DFT results

HSE06 gives Pb6ZnSTe6 in R3m a calculated smallest direct gap of 1.040 eV.
BEEF-vdW gives C15H10O2 in P-1, no. 2 (at a pressure of 1 GPa) a calculated smallest direct gap of 1.827 eV.